## amorphous In-Zn oxide (In:Zn = 1:3), Zn atom (neighbours O at 1.90, 1.93 and 2.11 Å; H at 1.55 Å; nearest metal Zn at 2.55 Å; 1.55 Å from the defect) at an O vacancy with one H 3.5 Å away (charge -1; as H on metal; the missing O was bonded to 1 In and 3 Zn; the metals nearest to the vacant site are Zn at 1.5 Å, Zn at 2.0 Å, Zn at 2.1 Å, In at 2.1 Å and In at 3.5 Å)
r2SCAN results
remark: such values missed their lab check; a learned potential made the glass; it may ionize in a larger cell; metals trap two of the electrons, and in HSE06 such forms are almost never as stable as charge +1; the sign means little, as η is near 1
quadrupole coupling C_Q of ⁶⁷Zn: -27.9 MHz
field-gradient asymmetry η: 0.89

## amorphous Ga-Zn oxide (Ga:Zn = 1:1), Zn atom (bonded to 4 O; 3.15 Å from the defect) at an O vacancy holding one H (charge +1; as H on metal; the missing O was bonded to 2 Ga and 2 Zn; nearest metals Ga at 1.8 Å, Ga at 2.1 Å, Zn at 2.4 Å, Zn at 2.4 Å and Zn at 3.5 Å)
r2SCAN results
remark: such values missed their lab check; a learned potential made the glass
quadrupole coupling C_Q of ⁶⁷Zn: 22.4 MHz
field-gradient asymmetry η: 0.42

## amorphous In-Zn oxide (In:Zn = 1:2), Zn atom (bonded to 4 O; 3.41 Å from the defect) at an O vacancy (charge 0; the missing O was bonded to 1 In and 3 Zn; nearest metals Zn at 1.5 Å, Zn at 1.7 Å, Zn at 1.8 Å, In at 2.8 Å and In at 2.9 Å)
HSE06 on r2SCAN geometries results
remark: such values missed their lab check; a learned potential made the glass; the sign means little, as η is near 1
quadrupole coupling C_Q of ⁶⁷Zn: -11.6 MHz

## a-GaZnO (Ga:Zn = 2:1), Zn atom (bonded to 5 O; to 4 O without the defect; 3.20 Å from the defect) at interstitial H (charge -1; as H on metal; nearest metals Ga at 1.6 Å, Ga at 2.7 Å, Zn at 2.8 Å, Zn at 3.0 Å and Ga at 3.0 Å)
LAK on r2SCAN geometries results
remark: such values missed their lab check; a learned potential made the glass; usually not the lowest form at this charge; includes a lasting rearrangement of the glass; the sign means little, as η is near 1
quadrupole coupling C_Q of ⁶⁷Zn: 9.6 MHz

## amorphous indium gallium zinc oxide with an atomic ratio of In:Ga:Zn = 1:2:1, Zn atom (bonded to 5 O; 2.76 Å from the defect) at interstitial H (charge -1; as a hydroxyl; nearest metals In at 2.5 Å, Zn at 2.6 Å, In at 2.7 Å, In at 2.7 Å and Zn at 2.8 Å)
LAK on r2SCAN geometries results
remark: such values missed their lab check; a learned potential made the glass; it may ionize in a larger cell; metals trap two of the electrons, and in HSE06 such forms are almost never as stable as charge +1; includes a lasting rearrangement of the glass
quadrupole coupling C_Q of ⁶⁷Zn: 28.0 MHz

## amorphous indium gallium zinc oxide with an atomic ratio of In:Ga:Zn = 1:3:6, Zn atom (bonded to 4 O at 1.93 to 1.98 Å), pristine structure from quench run 6
r2SCAN with semicore states results
remark: such values missed their lab check; a learned potential made the glass
quadrupole coupling C_Q of ⁶⁷Zn: -16.3 MHz

## amorphous indium gallium zinc oxide with an atomic ratio of In:Ga:Zn = 3:1:1, Zn atom (bonded to 6 O; 3.62 Å from the defect) at an O vacancy (charge 0; the missing O was bonded to 2 In and 2 Zn; nearest metals Zn at 1.4 Å, Zn at 1.5 Å, In at 2.4 Å, In at 2.6 Å and Zn at 3.6 Å)
r2SCAN results
remark: such values missed their lab check; a learned potential made the glass; the sign means little, as η is near 1
quadrupole coupling C_Q of ⁶⁷Zn: 16.3 MHz
field-gradient asymmetry η: 0.93

## amorphous In-Ga-Zn oxide (In:Ga:Zn = 3:1:2), Zn atom (bonded to 5 O; 3.85 Å from the defect) at an O vacancy (charge 0; the missing O was bonded to 2 In, 1 Ga and 1 Zn; nearest metals In at 1.7 Å, Ga at 1.8 Å, In at 2.7 Å, Zn at 2.7 Å and Ga at 3.6 Å)
r2SCAN results
remark: such values missed their lab check; a learned potential made the glass; the sign means little, as η is near 1
quadrupole coupling C_Q of ⁶⁷Zn: -15.7 MHz
field-gradient asymmetry η: 1

## a-InZnO (In:Zn = 1:5), Zn atom (bonded to 4 O at 1.93 to 2.03 Å), pristine structure from quench run 6
LAK on r2SCAN geometries results
remark: such values missed their lab check; a learned potential made the glass
quadrupole coupling C_Q of ⁶⁷Zn: 12.4 MHz

## a-GaZnO (Ga:Zn = 1:2), Zn atom (bonded to 3 O; to 4 O without the defect; 1.96 Å from the defect) at an O vacancy with one H 2.4 Å away (charge -1; as H on metal; the missing O was bonded to 1 Ga and 3 Zn; the metals nearest to the vacant site are Zn at 1.6 Å, Ga at 1.8 Å, Zn at 2.0 Å, Zn at 2.5 Å and Zn at 3.5 Å)
LAK on r2SCAN geometries results
remark: such values missed their lab check; a learned potential made the glass; metals trap two of the electrons, and in HSE06 such forms are almost never as stable as charge +1
quadrupole coupling C_Q of ⁶⁷Zn: 17.7 MHz

## amorphous indium gallium zinc oxide with an atomic ratio of In:Ga:Zn = 1:1:4, Zn atom (bonded to 3 O at 1.83 to 1.96 Å), pristine structure from quench run 5
r2SCAN with semicore states results
remark: such values missed their lab check; a learned potential made the glass
quadrupole coupling C_Q of ⁶⁷Zn: 58.0 MHz

## amorphous indium gallium zinc oxide with an atomic ratio of In:Ga:Zn = 2:1:2, Zn atom (bonded to 4 O at 1.86 to 2.02 Å), pristine structure from quench run 7
r2SCAN with semicore states results
remark: such values missed their lab check; a learned potential made the glass
quadrupole coupling C_Q of ⁶⁷Zn: 30.4 MHz

## amorphous In-Zn oxide (In:Zn = 1:1), Zn atom (bonded to 4 O at 1.92 to 2.02 Å) (the lower in coupling of 2 such), defect-free, quenched sample 7
r2SCAN with semicore states results
remark: such values missed their lab check; a learned potential made the glass
quadrupole coupling C_Q of ⁶⁷Zn: 17.5 MHz

## melt-quenched amorphous InGaZnO4 (quench rate 3 K/ps), Zn atom (bonded to 3 O; to 4 O without the defect; 2.19 Å from the defect) at an O vacancy (charge +2; the missing O was bonded to 1 Ga and 2 Zn; nearest metals Zn at 2.2 Å, Ga at 2.7 Å, Zn at 2.8 Å, Zn at 3.0 Å and Ga at 3.5 Å)
r2SCAN results
remark: such values missed their lab check; a learned potential made the glass; includes a lasting rearrangement of the glass
quadrupole coupling C_Q of ⁶⁷Zn: 48.5 MHz
field-gradient asymmetry η: 0.44

## amorphous indium gallium zinc oxide with an atomic ratio of In:Ga:Zn = 1:4:1, Zn atom (bonded to 4 O; to 5 O without the defect; 2.89 Å from the defect) at interstitial H (charge -1; as a hydroxyl; nearest metals Ga at 2.5 Å, Ga at 2.5 Å, Ga at 2.7 Å, Ga at 2.9 Å and Zn at 2.9 Å)
r2SCAN results
remark: such values missed their lab check; a learned potential made the glass; metals trap two of the electrons, and in HSE06 such forms are almost never as stable as charge +1; includes a lasting rearrangement of the glass
quadrupole coupling C_Q of ⁶⁷Zn: -16.7 MHz
field-gradient asymmetry η: 0.68

## amorphous indium gallium zinc oxide with an atomic ratio of In:Ga:Zn = 2:1:3, Zn atom (bonded to 4 O at 1.93 to 2.01 Å), pristine structure from quench run 6
r2SCAN with semicore states results
remark: such values missed their lab check; a learned potential made the glass
quadrupole coupling C_Q of ⁶⁷Zn: 17.0 MHz

## amorphous indium gallium zinc oxide with an atomic ratio of In:Ga:Zn = 1:1:2, Zn atom (bonded to 4 O; 3.67 Å from the defect) at interstitial H (charge -1; as H on metal; nearest metals Ga at 1.7 Å, Zn at 2.2 Å, In at 2.2 Å, Zn at 2.8 Å and In at 3.1 Å)
r2SCAN results
remark: such values missed their lab check; a learned potential made the glass; usually not the lowest form at this charge
quadrupole coupling C_Q of ⁶⁷Zn: 16.5 MHz
field-gradient asymmetry η: 0.46

## a-GaZnO (Ga:Zn = 1:5), Zn atom (bonded to 4 O; 2.28 Å from the defect) at an O vacancy holding one H (charge +1; as H on metal; the missing O was bonded to 5 Zn; nearest metals Zn at 1.9 Å, Zn at 2.3 Å, Zn at 2.3 Å, Zn at 2.4 Å and Zn at 2.7 Å)
LAK on r2SCAN geometries results
remark: such values missed their lab check; a learned potential made the glass
quadrupole coupling C_Q of ⁶⁷Zn: 14.7 MHz

## amorphous Ga-Zn oxide (Ga:Zn = 5:1), Zn atom (bonded to 5 O and 1 H; to 6 O without the defect; 2.17 Å from the defect) at interstitial H (charge -1; as H on metal; nearest metals Ga at 1.5 Å, Zn at 2.2 Å, Ga at 2.7 Å, Ga at 3.0 Å and Ga at 3.3 Å)
LAK on r2SCAN geometries results
remark: such values missed their lab check; a learned potential made the glass; usually not the lowest form at this charge; includes a lasting rearrangement of the glass; the sign means little, as η is near 1
quadrupole coupling C_Q of ⁶⁷Zn: -13.5 MHz

## a-InZnO (In:Zn = 2:1), Zn atom (bonded to 5 O at 2.00 to 2.20 Å), pristine structure from quench run 7
r2SCAN with semicore states results
remark: such values missed their lab check; a learned potential made the glass
quadrupole coupling C_Q of ⁶⁷Zn: -13.0 MHz

## a-InZnO (In:Zn = 5:1), Zn atom (bonded to 4 O; 3.72 Å from the defect) at an O vacancy holding one H (charge +1; as H on metal; the missing O was bonded to 3 In; nearest metals In at 1.9 Å, In at 2.0 Å, In at 2.1 Å, In at 3.6 Å and In at 3.7 Å)
LAK on r2SCAN geometries results
remark: such values missed their lab check; a learned potential made the glass
quadrupole coupling C_Q of ⁶⁷Zn: 18.8 MHz

## amorphous indium gallium zinc oxide with an atomic ratio of In:Ga:Zn = 1:3:2, Zn atom (bonded to 4 O; 2.79 Å from the defect) at interstitial H (charge -1; as H on metal; nearest metals Ga at 1.8 Å, Zn at 1.8 Å, Zn at 2.8 Å, In at 2.9 Å and Ga at 3.1 Å)
HSE06 on r2SCAN geometries results
remark: such values missed their lab check; a learned potential made the glass; usually not the lowest form at this charge
quadrupole coupling C_Q of ⁶⁷Zn: -17.2 MHz